bare Ru(0001), reaction HfCp(NMe2)3 → Hf(C5H5)(NMe2)2* + NMe2* (HfCp(NMe2)3 = (cyclopentadienyl)tris(dimethylamido)hafnium) at a full inhibitor layer of trimethylamine (bound by NMe3 → C3H8N* + ½ H2; 3.2 per nm²), 1.57 nm² cell by r2SCAN+rVV10 (remark: not checked against measurements; a product has no bond to the surface, and might desorb; other bonds change too; the inhibitors move aside, over an unknown barrier) → reaction energy (from the separated reactants to the adsorbed products) 0.79 eV
clean Mo(110), reaction Si(nPr)(OMe)3 → SiC5H13O2* + CH2O* + H* (in which further bonds part too; Si(nPr)(OMe)3 = trimethoxy(propyl)silane), 1.12 nm² cell by rev-vdW-DF2//r2SCAN+rVV10 (remark: not checked against measurements; other bonds change too) → reaction energy (from the separated reactants to the adsorbed products, with the surface annealed) -3.03 eV
the reaction Ta(CH3)3* → Ta(CH3)2* + CH3* on N-terminated ε-TaN(10-11) by optB88-vdW//rev-vdW-DF2 (remark: this method puts whole depositions too far uphill) → reaction energy (each species adsorbed separately) -0.39 eV
conversion of surface-bound SiCl2N(C(CH3)(NCH(CH3)2))(CH(CH3)2) to surface-bound SiClN(C(CH3)(NCH(CH3)2))(CH(CH3)2) plus one chlorine adatom on the cobalt/silicon-terminated (100) face of CoSi by RPBE//rev-vdW-DF2 (remark: not checked against measurements) → reaction energy (each species adsorbed separately) -0.04 eV
dissociative step AlF → Al + F with all species adsorbed on Al/Co-terminated CoAl(110) by r2SCAN+rVV10//rev-vdW-DF2 (remark: this method puts whole depositions too far uphill; the slab's lower magnetic state isn't used) → reaction energy (each species adsorbed separately) 1.38 eV
five-coordinate site of α-AlF3(01-12), ligand transfer F* + Sn(acac)2 → acac* + SnF(acac), which hands acac to a top Al atom (originally bonded to 5 F), 1.92 nm² cell by HSE06-D3(BJ)//r2SCAN+rVV10 (remark: not checked against measurements) → reaction energy (from the separated reactants to the separated products) -1.47 eV, reaction energy (from the separated reactants to the adsorbed products, before desorption) -2.47 eV, desorption energy of the gaseous product 1.00 eV
CHNH(a) → CH(a) + NH(a) on the iridium (111) surface by rev-vdW-DF2 (remark: not checked against measurements) → reaction energy (each species adsorbed separately) -0.63 eV
hydroxylated m-ZrO2(-111) slab carrying 4.5 bridging OH per nm², reaction O-[C3H9Si]* + MoO2Cl2 → O-MoO2Cl* + [C3H9Si]Cl at a full inhibitor layer of (dimethylamino)trimethylsilane (bound by SiMe3(NMe2) + H* → SiC3H9* + C2H7N; 3.0 per nm²), 1.33 nm² cell by rev-vdW-DF2//r2SCAN+rVV10 (remark: not checked against measurements) → reaction energy (from the separated reactants to the adsorbed products) -0.86 eV, reaction energy (from the separated reactants to the separated products) -0.77 eV